Computed values

InMnV₆ (Pm-3, no. 200), copper atom occupying a manganese lattice site, 1/4 substitution by r2SCAN => lattice constant a 4.795 Å, mean distance from the doped site to its 12 nearest neighbours 2.716 Å, change in volume per atom 0.781 %
SnMgO₂ (Pmm2, no. 25) by r2SCAN+rVV10 => lattice constant a 3.758 Å, lattice constant b 11.41 Å, lattice constant c 4.661 Å, density 4.363 g/cm³, mean distance to the nearest neighbour 2.042 Å, mean spacing of the layers 4.661 Å
ZnNi₁₄Nb (P4/mmm, no. 123) by r2SCAN => lattice constant a 4.999 Å, lattice constant c 7.071 Å
Zn2SnGeP4 (Pm) by r2SCAN => lattice constant a 6.781 Å, lattice constant b 3.931 Å, lattice constant c 6.792 Å, density 4.340 g/cm³, mean distance to the nearest neighbour 2.351 Å, mean distance from Sn to its 4 nearest neighbours 2.526 Å
AuCuCs₂Cl₂Br₄ (I4/mmm, no. 139) by r2SCAN => lattice constant a 7.582 Å, lattice constant c 11.00 Å
Cu₂NiCo (P3m1, no. 156), gallium atom occupying a nickel lattice site (next to 3 Co, 3 Cu and 6 Ni), doped with 25% gallium by r2SCAN => lattice constant a 2.521 Å, mean distance from the doped site to its 12 nearest neighbours 2.553 Å, change in volume per atom 2.612 %
Ga₄AuRh₃La₂ (P-4m2, no. 115) by r2SCAN => lattice constant a 4.316 Å, lattice constant c 10.35 Å
WRb₂Br₆ (Fm-3m, no. 225) by r2SCAN => lattice constant a 10.51 Å, density 4.774 g/cm³, mean distance to the nearest neighbour 2.793 Å, shortest distance between two atoms 2.529 Å [lab value: a = 10.5 Å (cubic)]
2H-YCuO2 (P63/mmc), Er substituting for Y, 1 in 8 by PBEsol => lattice constant a 3.513 Å, lattice constant c 11.25 Å, mean distance from the doped site to its 6 nearest neighbours 2.267 Å, change in volume per atom -0.157 %
η2-CuAl, gallium atom occupying an aluminum lattice site (next to 5 Al and 6 Cu), 1/15 substitution by r2SCAN => lattice constant a 11.98 Å, lattice constant b 4.068 Å, lattice constant c 6.852 Å, mean distance from the doped site to its 11 nearest neighbours 2.724 Å, change in volume per atom 0.071 %
chalcopyrite CuBS₂, platinum atom occupying a boron lattice site, 1/8 substitution by r2SCAN => lattice constant a 5.001 Å, lattice constant c 9.340 Å, mean distance from the doped site to its 4 nearest neighbours 2.313 Å, change in volume per atom 3.820 %
AlGa₅As₅Sb (Cm, no. 8) by r2SCAN => lattice constant a 7.033 Å, lattice constant b 12.20 Å, lattice constant c 7.036 Å
MoSTe, rhenium atom occupying a molybdenum lattice site (8-fold site) in a sheet, 1/12 substitution by r2SCAN => lattice constant a 3.362 Å, lattice constant b 5.833 Å, height between the outermost atoms 3.673 Å, mean distance from the doped site to its 2 nearest neighbours 2.348 Å, change in area per atom 0.360 %
SnPb₂STe₂ (P3m1, no. 156) by HSE06 => lattice constant a 4.435 Å, lattice constant c 10.97 Å, density 7.291 g/cm³, mean distance to the nearest neighbour 3.054 Å, shortest distance between two atoms 2.935 Å
AlV₄C₂ (Cmcm, no. 63), boron atom occupying a carbon lattice site, 1/12 substitution by r2SCAN => lattice constant a 3.041 Å, lattice constant b 9.919 Å, lattice constant c 10.51 Å, mean distance from the doped site to its 6 nearest neighbours 2.100 Å, change in volume per atom 0.518 %
TiPd5Sb (P4/mmm), Pb substituting for Sb, 1 in 4 by r2SCAN => lattice constant a 3.950 Å, lattice constant c 7.552 Å, mean distance from the doped site to its 8 nearest neighbours 2.754 Å, change in volume per atom 0.674 %
AlIn₄Mg₃Ba₂ (P-4m2, no. 115), lead atom occupying an indium lattice site (site 3 of 3), 1/16 substitution by r2SCAN => lattice constant a 4.800 Å, lattice constant c 12.47 Å, mean distance from the doped site to its 5 nearest neighbours 2.952 Å, change in volume per atom 0.118 %
YH₂Cl (P6/mmm, no. 191), selenium atom occupying a chlorine lattice site, doped with 25% selenium by r2SCAN => lattice constant a 3.847 Å, lattice constant c 5.309 Å, mean distance from the doped site to its 2 nearest neighbours 2.691 Å, change in volume per atom 1.664 %
Bi₂Zn₂Ba (I4/mmm, no. 139) by r2SCAN => lattice constant a 5.079 Å, lattice constant c 11.01 Å
AlZn₅Ag₂ (I4/mmm, no. 139) by r2SCAN => lattice constant a 5.547 Å, lattice constant c 7.862 Å
W3VS4Se4 (Cm) by r2SCAN+D3(BJ) => lattice constant a 25.80 Å, lattice constant b 3.235 Å, lattice constant c 5.598 Å
Chevrel-phase Mo₃Se₄ by r2SCAN => lattice constant a 9.770 Å, lattice constant c 11.35 Å [lab value: a = 9.54, c = 11.21 Å]
rocksalt HfC (Fm-3m, no. 225), lithium atom occupying a hafnium lattice site, 1/16 substitution by r2SCAN => lattice constant a 4.638 Å, mean distance from the doped site to its 6 nearest neighbours 2.397 Å, change in volume per atom -0.193 %
Zn₆Hg₁₂TeS₁₁Se₆ (Cm, no. 8) by HSE06 => lattice constant a 13.79 Å, lattice constant b 12.40 Å, lattice constant c 11.83 Å
Ga₆Cu₆Zr (Immm, no. 71), manganese atom occupying a copper lattice site (site 1 of 2), doped with 8.33% manganese by r2SCAN => lattice constant a 5.116 Å, lattice constant b 8.321 Å, lattice constant c 8.573 Å, mean distance from the doped site to its 10 nearest neighbours 2.574 Å, change in volume per atom 0.981 %
Al₃TiN₄ (I4/mmm, no. 139), lead atom occupying a titanium lattice site, doped with 20% lead by r2SCAN => lattice constant a 4.190 Å, lattice constant c 8.311 Å, mean distance from the doped site to its 6 nearest neighbours 2.306 Å, change in volume per atom 5.203 %
FeZr₁₀Sb₅ (C2, no. 5) by PBEsol => lattice constant a 12.33 Å, lattice constant b 11.05 Å, lattice constant c 5.461 Å
ordered In₀.₇₅Ga₀.₂₅As (P-4m2, no. 115), zinc atom occupying an indium lattice site (site 3 of 3), 1/12 substitution by r2SCAN => lattice constant a 4.199 Å, lattice constant c 24.11 Å, mean distance from the doped site to its 4 nearest neighbours 2.470 Å, change in volume per atom -1.588 %
ordered Sc₀.₆₂₅In₀.₃₇₅N (Fmm2, no. 42) by r2SCAN => lattice constant a 6.464 Å, lattice constant b 9.118 Å, lattice constant c 12.87 Å
Rh₄Ir₅ (I4/mmm, no. 139) by r2SCAN => lattice constant a 8.107 Å, lattice constant c 3.826 Å, density 18.13 g/cm³, mean distance to the nearest neighbour 2.686 Å, shortest distance between two atoms 2.675 Å
ordered Bi₂S₀.₅Te₂.₅ (P1, no. 1), tin atom occupying a bismuth lattice site (site 4 of 4), 1/12 substitution by rVV10 => lattice constant a 4.418 Å, lattice constant b 7.634 Å, lattice constant c 10.53 Å, mean distance from the doped site to its 6 nearest neighbours 3.167 Å, change in volume per atom -1.093 %
Ca5Si2Bi (Fmmm) by r2SCAN => lattice constant a 11.04 Å, lattice constant b 11.04 Å, lattice constant c 14.96 Å